First-principles data

r²SCAN run on amorphous In-Ga-Zn-O (In:Ga:Zn = 5:1:6), O atom (bonded to 1 In, 1 Ga and 1 Zn; 3.14 Å from the defect) at an O vacancy (charge 0; the missing O was bonded to 2 In and 1 Ga; nearest metals Ga at 1.5 Å, In at 1.8 Å, Zn at 3.2 Å, In at 3.3 Å and Zn at 3.4 Å) (remark: such values missed their lab check; a learned potential made the glass; includes a lasting rearrangement of the glass) finished: ¹⁷O quadrupole coupling constant (C_Q) = 3.01 MHz, quadrupole asymmetry parameter η = 0.37
r²SCAN run on amorphous InGaZnO₄ (a-InGaZnO₄), O atom (bonded to 2 In and 1 Ga; 1.56 Å from the defect) at an O vacancy (charge +2; the missing O was bonded to 1 In, 1 Ga and 1 Zn; nearest metals In at 2.2 Å, Ga at 2.4 Å, Zn at 2.7 Å, Zn at 2.8 Å and In at 3.2 Å) (remark: such values missed their lab check; a learned potential made the glass) finished: ¹⁷O quadrupole coupling constant (C_Q) = 6.14 MHz, quadrupole asymmetry parameter η = 0.49
HSE06 on r2SCAN geometries run on amorphous In-Ga oxide (In:Ga = 1:2), O atom (bonded to 1 In and 2 Ga; 3.96 Å from the defect) at interstitial H (charge -1; as a hydroxyl; nearest metals Ga at 2.3 Å, Ga at 2.6 Å, Ga at 2.7 Å, In at 2.8 Å and Ga at 3.1 Å) (remark: such values missed their lab check; a learned potential made the glass; metals trap two of the electrons, and in HSE06 such forms are almost never as stable as charge +1; includes a lasting rearrangement of the glass) finished: ¹⁷O quadrupole coupling constant (C_Q) = 5.38 MHz
LAK on r2SCAN geometries run on amorphous In₂O₃ (a-In₂O₃), O atom (bonded to 4 In at 2.09 to 2.28 Å), defect-free, melt-quenched sample 1 (remark: such values missed their lab check; a learned potential made the glass) finished: ¹⁷O quadrupole coupling constant (C_Q) = 2.29 MHz
HSE06 on r2SCAN geometries run on amorphous In-Ga-Zn-O (In:Ga:Zn = 2:3:1), O atom (bonded to 2 In and 1 Ga; 2.56 Å from the defect) at an O vacancy holding two H (charge +2; as one H on metal and a hydroxyl; the missing O was bonded to 1 In and 2 Ga; nearest metals Ga at 2.0 Å, In at 2.0 Å, Ga at 2.5 Å, Zn at 3.5 Å and Ga at 3.5 Å) (remark: such values missed their lab check; a learned potential made the glass) finished: ¹⁷O quadrupole coupling constant (C_Q) = 4.85 MHz
HSE06 on r2SCAN geometries run on amorphous indium-gallium oxide (3:1 In:Ga), O atom (bonded to 4 In at 2.14 to 2.31 Å), defect-free, melt-quenched sample 3 (remark: such values missed their lab check; a learned potential made the glass) finished: ¹⁷O quadrupole coupling constant (C_Q) = 2.34 MHz
r2SCAN with semicore states run on amorphous Ga₂O₃ (a-Ga₂O₃), O atom (bonded to 3 Ga at 1.84 to 2.10 Å), defect-free, melt-quenched sample 2 (remark: such values missed their lab check; a learned potential made the glass) finished: ¹⁷O quadrupole coupling constant (C_Q) = 3.80 MHz
HSE06 on r2SCAN geometries run on amorphous gallium-zinc oxide (1:2 Ga:Zn), O atom (bonded to 1 Ga and 2 Zn; to 1 Ga and 3 Zn without the defect; 1.64 Å from the defect) at interstitial H (charge -1; as a hydroxyl; nearest metals Ga at 2.3 Å, Ga at 2.5 Å, Ga at 2.6 Å, Zn at 3.1 Å and Zn at 3.1 Å) (remark: such values missed their lab check; a learned potential made the glass; metals trap two of the electrons, and in HSE06 such forms are almost never as stable as charge +1) finished: ¹⁷O quadrupole coupling constant (C_Q) = 3.39 MHz